Simulation summary

Crystal  Theory  Remark  Decadic logarithm of the forward rate coefficient in s⁻¹ at 200 °C  Decadic logarithm of the forward rate coefficient in s⁻¹ at 300 °C  Decadic logarithm of the forward rate coefficient in s⁻¹ at 400 °C  log10 kb (s⁻¹ per site, unit coverages) at 300 °C  log10 of the reactive uptake coefficient per gas-surface collision at T = 300 °C
scission of chemisorbed SiF3CH3 into adsorbed SiF2CH3 and adsorbed F on CsCl-type RuSi(110) with Ru/Si termination  harmonic transition-state theory on rev-vdW-DF2  this method missed its lab check on barriers  0.4  2.4  3.8  2.9  -10.9